First-principles data

YB2C4 (space group Cmmm), (021) slab | r2SCAN meta-GGA | WF: 4.1 eV
Li-Cu-Zn compound Li3Cu2Zn4 (space group P-3m1), (0001) slab | r2SCAN meta-GGA | WF: 2.8 eV
β-Ta (space group P42/mnm), (301) slab | r2SCAN meta-GGA | WF: 3.9 eV; vs observed: Ta (Im-3m): work function = 4 eV (polycrystal, outgassed and annealed at high temperature in high vacuum)
Lu-Ga compound LuGa3 (space group Pm-3m), (221) slab | GGA-PBEsol | WF: 3.9 eV
Rh2Te (rhodium telluride) (space group Fm-3m), (111) slab | GGA-PBEsol | WF: 4.6 eV
NiP2 (nickel phosphide) (space group Pnnm), (101) slab, NM calculation | r2SCAN meta-GGA | WF: 5.3 eV
Zr2N (space group R-3m), (10-17) surface | r2SCAN+rVV10 | WF: 3.5 eV
hexagonal SnNi3, (10-10) slab, NM calculation | r2SCAN meta-GGA | WF: 4.5 eV
Pd-Cu-Zn compound Pd2Cu11Zn7 (space group Pmmm), (501) slab | r2SCAN meta-GGA | WF: 4.8 eV
Sc2NS (space group P63/mmc), (10-10) surface | r2SCAN meta-GGA | WF: 3.0 eV
V6ReFe3 (space group R-3m), (01-12) surface | r2SCAN meta-GGA | WF: 3.8 eV
Na-Li-Zn compound Na2Li2Zn15 (space group R-3m), (10-11) slab, alternate slab termination | r2SCAN meta-GGA | WF: 3.9 eV